Computed values

Ti<sub>4</sub>CrIr<sub>3</sub> in P4/mmm, No. 123 was studied in r2SCAN, where its plasma frequency ω<sub>p</sub> equals 3.95 eV, its square root of the mean-square Fermi velocity equals 3.34 ×10⁵ m/s, its product of resistivity and mean free path equals 11.2 ×10⁻¹⁶ Ω m², its lowest Drude plasma frequency equals 2.29 eV, its largest intraband plasma frequency equals 4.56 eV and its figure of merit ρλ along the optimal transport axis equals 8.53 ×10⁻¹⁶ Ω m².
Within r2SCAN+rVV10, Ba<sub>6</sub>In<sub>2</sub>OF in Fm-3m, No. 225 is found to have a shear modulus of elasticity of 17.5 GPa, a modulus of elasticity of 44.4 GPa, a Poisson's coefficient ν of 0.27, a ρ<sub>calc</sub> of 5.44 g/cm³, an inverse volume compressibility of 32.2 GPa and a universal anisotropy index (5G_V/G<sub>R</sub> + K<sub>V</sub>/K<sub>R</sub> − 6) of 0.00.
Mg2Sc3TiS8 in R-3m was studied in r2SCAN, where its bandgap pressure coefficient α<sub>P</sub> equals -25.8 meV/GPa, its calculated hydrostatic deformation potential of the gap (dE_g/dlnV) equals 1.99 eV, its calculated hydrostatic deformation potential of the lowest direct gap (dE/d ln V) equals 0.91 eV, its logarithmic volume derivative of the magnetic moment equals 0.22 and its inverse volume compressibility equals 77.1 GPa.
Within r2SCAN, Ni2PtSn6 in P-31m is found to have a CIELAB lightness L* of 84, an a* of -1, a CIELAB b* (+ yellow, − blue) of -1 and a CIELAB chroma C* of 1.
Within r2SCAN+rVV10, C4H12BrN in P4/nmm is found to have a hole effective mass in the ab plane of 7.9 m0 and an effective mass of holes in the c direction of 10 m0.
Cs<sub>3</sub>Ba<sub>2</sub>NpO<sub>6</sub> in C2/m, No. 12 was studied in HSE06, where its calculated smallest valence-to-conduction band separation at the same k-point equals 2.73 eV.
ordered Cs<sub>1.5</sub>K<sub>0.5</sub>Se in P-4m2, No. 115 was studied in r2SCAN+rVV10 shifted to the HSE06 gap, where its static index of refraction (electronic only) equals 1.88, its electronic dielectric constant equals 3.52, its refractive index n (λ = 589 nm) equals 1.98, its optical anisotropy Δn in the long-wavelength limit equals 0.001, its birefringence at 589 nm equals 0.002 and its direct-transition absorption onset at α = 1 × 10⁴ cm⁻¹ equals 3.22 eV.
Within r2SCAN, CaMg<sub>6</sub>ZnO<sub>8</sub> in P4/mmm, No. 123 is found to have a ⟨q<sub>Bader</sub>⟩(Ca) of 1.49 e, a ⟨q<sub>Bader</sub>⟩(Mg) of 1.75 e, a ⟨q<sub>Bader</sub>⟩(Zn) of 1.28 e and a ⟨q<sub>Bader</sub>⟩(O) of -1.65 e.
Within r2SCAN, Ba<sub>6</sub>Au<sub>5</sub>As in Immm, No. 71 is found to have a real part of the dielectric function at 633 nm of -2.2 and an absorptive part ε<sub>2</sub> of the complex permittivity for 633 nm light of 9.3.
Gd3UO4Cl4 in Pmm2 was studied in r2SCAN+U shifted to the HSE06 gap, where its calculated onset energy in excess of the band gap E<sub>g</sub> equals 0.65 eV, its direct-transition absorption onset at α = 10 × 10⁴ cm⁻¹ equals 6.46 eV, its direct-transition absorption coefficient α(589 nm) equals 0.00 per μm and its ideal solar cell efficiency η (thickness L = 0.5 μm, direct absorption) equals 6.4 %.
Within r2SCAN, KTP-type AgTiO(PO<sub>4</sub>) is found to have a calculated smallest valence-to-conduction band separation at the same k-point of 2.84 eV.
Within HSE06, ScAuSi in P6<sub>3</sub>mc, No. 186 is found to have a calculated band gap E<sub>g</sub> of 0.00 eV.
Within r2SCAN, Mg<sub>2</sub>Ga<sub>7</sub>Al<sub>2</sub> in P-1, No. 2 is found to have a DOS at the Fermi level of 0.35 per eV per atom.
Within r2SCAN+U, MgZnNiMnTi4O12 in P1 is found to have an elastic stiffness C44 of 68.9 GPa, an elastic stiffness C55 of 79.3 GPa, an elastic stiffness C66 of 77.4 GPa, an elastic stiffness C14 of -26.8 GPa, an elastic stiffness C15 of 1.3 GPa and an elastic stiffness C16 of 2.9 GPa.
Cs<sub>2</sub>NaCrBr<sub>6</sub> in P-3m1, No. 164 was studied in r2SCAN+U+rVV10, where its magnetic moment per atom equals 0.00 Bohr magnetons per atom.
Within r2SCAN, MnPd<sub>9</sub>Sb<sub>2</sub> in P4/mmm, No. 123 is found to have a bulk modulus B<sub>0</sub> of 162 GPa.
Within HSE06, TlIn<sub>5</sub>S<sub>7</sub> in P2<sub>1</sub>/m, No. 11 is found to have a calculated band gap E<sub>g</sub> of 1.34 eV.
CrOBr in Pmmn was studied in HSE06, where its calculated smallest valence-to-conduction band separation at the same k-point equals 3.00 eV.
Within r2SCAN, Mg2Ni6C in P4/mmm is found to have a magnesium electric field gradient (V<sub>zz</sub>) of 0.05 ×10²¹ V/m², a (V<sub>xx</sub> − V<sub>yy</sub>)/V<sub>zz</sub> at the Mg site of 0.00, an absolute value of the nuclear quadrupole coupling constant of magnesium of 0.247 MHz, a highest NQR transition frequency for Mg of 0.074 MHz, a carbon electric field gradient (V<sub>zz</sub>) of 0.19 ×10²¹ V/m² and a (V<sub>xx</sub> − V<sub>yy</sub>)/V<sub>zz</sub> at the C site of 0.00.
Within r2SCAN+rVV10 shifted to the HSE06 gap, RbTlRe<sub>2</sub>O<sub>8</sub> in P-3m1, No. 164 is found to have a static index of refraction (electronic only) of 1.78, an electronic dielectric constant of 3.18, a refractive index n (λ = 589 nm) of 1.83, an optical anisotropy Δn in the long-wavelength limit of 0.005, a birefringence at 589 nm of 0.010 and an Abbe no. of 25.
Within r2SCAN, MnFeAl12 in Amm2 (remark: metallic, and in good metals electrons carry most of the heat) is found to have a bulk/shear modulus ratio of 1.48, a speed of sound (longitudinal) of 7.56 km s⁻¹, a v<sub>t</sub> of 4.51 km s⁻¹, an average sound velocity of 4.99 km s⁻¹, a T<sub>Debye</sub> of 605 K and a minimum phonon thermal conductivity of 1.5 W/m-K.
Within r2SCAN+U shifted to the HSE06 gap, beta-BiFeO<sub>3</sub> is found to have a direct-transition absorption onset at α = 1 × 10⁴ cm⁻¹ of 3.14 eV, a calculated onset energy in excess of the band gap E<sub>g</sub> of 0.21 eV, a direct-transition absorption onset at α = 10 × 10⁴ cm⁻¹ of 3.29 eV, a direct-transition absorption coefficient α(589 nm) of 0.00 per μm and an ideal solar cell efficiency η (thickness L = 0.5 μm, direct absorption) of 3.5 %.
CoTi<sub>2</sub>O<sub>5</sub> in Cmcm, No. 63 was studied in r2SCAN+U, where its conduction-band effective mass equals 3.00 m0.
Within r2SCAN+rVV10, C18H16FN in P-1 is found to have a ΔE<sub>f</sub> of -0.07 eV atom⁻¹.
Within r2SCAN+rVV10, GaTeBr in Cmc2<sub>1</sub>, No. 36 is found to have a d<sub>NN</sub>(Ga–Br) of 2.33 Å and a d<sub>NN</sub>(Ga–Te) of 2.63 Å.
Within r2SCAN, LaTaCo in P4/nmm, No. 129 is found to have an intensity reflection coefficient at 450 nm of 58 %, an intensity reflection coefficient at 550 nm of 52 %, an intensity reflection coefficient at 633 nm of 52 % and an intensity reflection coefficient at 650 nm of 52 %.
Na2MnCl4 in Pbam was studied in r2SCAN+U, where its shear modulus of elasticity equals 13.7 GPa, its modulus of elasticity equals 35.6 GPa, its Poisson's coefficient ν equals 0.30, its ρ<sub>calc</sub> equals 2.55 g/cm³, its inverse volume compressibility equals 29.6 GPa and its universal anisotropy index (5G_V/G<sub>R</sub> + K<sub>V</sub>/K<sub>R</sub> − 6) equals 0.32. As measured, it has a density of 2.53 g/cm³ (Sr2PbO4 type, single crystal, flotation in toluene).
Ta<sub>3</sub>Ru in Immm, No. 71 was studied in r2SCAN, where its elastic stiffness C44 equals 110 GPa, its elastic stiffness C55 equals 83.7 GPa and its elastic stiffness C66 equals 93.1 GPa.
TiTaWMo in F-43m, No. 216 was studied in r2SCAN (remark: metallic, and in good metals electrons carry most of the heat), where its electronic contribution to the thermal conductivity at 300 K (Wiedemann–Franz law) equals 54 W/m-K, its bulk/shear modulus ratio equals 3.99, its speed of sound (longitudinal) equals 4.73 km s⁻¹, its v<sub>t</sub> equals 2.05 km s⁻¹, its average sound velocity equals 2.32 km s⁻¹, its T<sub>Debye</sub> equals 272 K and its minimum phonon thermal conductivity equals 0.77 W/m-K.
Within r2SCAN+U, Mn<sub>6</sub>(PO<sub>4</sub>)<sub>4</sub>·H<sub>2</sub>O in Cc, No. 9 is found to have a bulk/shear modulus ratio of 2.85, a speed of sound (longitudinal) of 6.49 km s⁻¹, a v<sub>t</sub> of 3.17 km s⁻¹, an average sound velocity of 3.56 km s⁻¹, a T<sub>Debye</sub> of 470 K and a minimum phonon thermal conductivity of 1.4 W/m-K.
Within r2SCAN+U, Pu<sub>2</sub>TiF<sub>8</sub> in C2/m, No. 12 is found to have a m*<sub>DOS</sub> (electrons) of 20 m0, an electron effective density of states (Nc) at 300 K of 2.3e+21 per cm³, a ΔE to next CB (same spin) of 0.09 eV, a hole eff. mass of 24 m0, a hole DOS effective mass of 18 m0 and a valence-band effective DOS at 300 K of 1.9e+21 per cm³.
Within r2SCAN+U, K<sub>2</sub>MnBr<sub>2</sub>F<sub>2</sub> in I4/mmm, No. 139 is found to have a number of electrons in occupied 3p states per K atom of 6.0, a potassium 3p band centre (filled states only, valence band top at zero) of -11.96 eV, a number of electrons in occupied 3d states per Mn atom of 5.2, a manganese 3d band centre (filled states only, valence band top at zero) of -2.33 eV, a number of electrons in occupied 4p states per Br atom of 5.7 and a bromine 4p band centre (filled states only, valence band top at zero) of -1.34 eV.